At the rev-vdW-DF2 level, TiSi5N8 in I-4 (remark: doubtful: it includes the strain energy of another functional's geometry) shows a ΔH$_{f}$ of -1.14 eV/atom.
At the MACE-MPA-0 (machine-learned potential) level, Mo$_{2}$Ta$_{2}$SeTe$_{7}$ in Pm (remark: doubtful: it includes the strain energy of another functional's geometry) shows a ΔH$_{f}$ of -0.39 eV/atom.
At the LDA level, WMoS4 in P-6m2 shows a ΔH$_{f}$ of -1.12 eV/atom.
At the PBEsol level, cubic nickel chromite shows a ΔH$_{f}$ of -1.61 eV/atom. Experimentally, it has a formation enthalpy of -1375.7 kJ/mol, or -2.0369 eV/atom (cubic, 298 K).
At the MACE-MPA-0 (machine-learned potential) level, the cadmium copper magnesium oxide Cd$_{3}$Cu$_{2}$MgO$_{6}$ in P4mm (remark: doubtful: it includes the strain energy of another functional's geometry) shows a ΔH$_{f}$ of -0.95 eV/atom.
According to r2SCAN+D3(BJ), the indium gallium aluminum phosphide In$_{3}$Ga$_{3}$AlP$_{7}$ in R3m (remark: doubtful: it includes the strain energy of another functional's geometry) has a ΔH$_{f}$ of -0.43 eV/atom.
At the r2SCAN level, the magnesium scandium indium carbide MgScInC in P$\bar{6}$m2 shows a ΔH$_{f}$ of -0.28 eV/atom.
According to PBE, Pb$_{2}$SSe in Pmn2$_{1}$ (remark: doubtful: it includes the strain energy of another functional's geometry) has a ΔH$_{f}$ of -0.54 eV/atom.
At the RPBE+D3 level, the Mg-Li-Bi compound MgLiBi in P4/nmm shows a ΔH$_{f}$ of -0.46 eV/atom.
According to PBE, the Mn-Fe compound Mn$_{2}$Fe$_{3}$ in C2/m has a ΔH$_{f}$ of 0.08 eV/atom.
According to SevenNet-l3i5 (machine-learned potential), the titanium yttrium aluminum oxide TiYAl$_{2}$O$_{6}$ in R32 has a ΔH$_{f}$ of -2.96 eV/atom.
According to rSCAN, the Pt-Ni-Al compound PtNi$_{3}$Al$_{4}$ in P4/mmm (remark: doubtful: it includes the strain energy of another functional's geometry) has a ΔH$_{f}$ of -0.75 eV/atom.
At the LDA level, the Nb-V-Ga compound NbVGa$_{6}$ in C2/m shows a ΔH$_{f}$ of -0.30 eV/atom.
According to PET-OMat-S (machine-learned potential), the palladium platinum telluride PdPt$_{2}$Te$_{3}$ in Cmc2$_{1}$ has a ΔH$_{f}$ of -0.28 eV/atom.
According to PET-OMAD-S (machine-learned potential), the Li-Al compound Li$_{13}$Al$_{5}$ in P$\bar{3}$m1 has a ΔH$_{f}$ of -0.12 eV/atom.
At the LDA level, the manganese magnesium boride Mn$_{2}$MgB$_{2}$ in Cmmm (remark: doubtful: it includes the strain energy of another functional's geometry) shows a ΔH$_{f}$ of -0.33 eV/atom.
According to PET-OMat-S (machine-learned potential), Al$_{4}$AsSb$_{3}$ in P$\bar{4}$3m has a ΔH$_{f}$ of -0.21 eV/atom.
According to r2SCAN, the indium gallium aluminum phosphide In$_{2}$GaAlP$_{4}$ in P3m1 (remark: doubtful: it includes the strain energy of another functional's geometry) has a ΔH$_{f}$ of -0.45 eV/atom.
According to r2SCAN, the scandium indium nitride ScInN$_{2}$ in R$\bar{3}$m (remark: doubtful: it includes the strain energy of another functional's geometry) has a ΔH$_{f}$ of -1.05 eV/atom.
At the rVV10 level, Nb3Co3GeSi2 in P-6 shows a ΔH$_{f}$ of -0.50 eV/atom.
According to PBE, cadmium selenide in P3$_{2}$21 has a ΔH$_{f}$ of -0.52 eV/atom. Measurements on CdSe (hexagonal, P63mc) find a formation enthalpy of -136 kJ/mol.
According to PBE+U, the Gd-Rh-Zn compound Gd$_{3}$Rh$_{3}$Zn$_{8}$ in Immm has a ΔH$_{f}$ of -0.46 eV/atom.
At the LDA level, YTlO3 in R32 shows a ΔH$_{f}$ of -2.53 eV/atom.
At the PW91 level, TiZrSiGe in Pmmm (remark: doubtful: it includes the strain energy of another functional's geometry) shows a ΔH$_{f}$ of -0.49 eV/atom.